Calculated properties

trigonal Mg₂LaSmCu₄ in #164, superlattice, 2/2 stacking
functional: SevenNet-0 (machine-learned potential)
formation energy per atom: -0.20 eV/atom

TiGeO4 in I41/amd
functional: r²SCAN
remark: doubtful
directionally averaged hole effective mass (harmonic mean): 1.390 m_0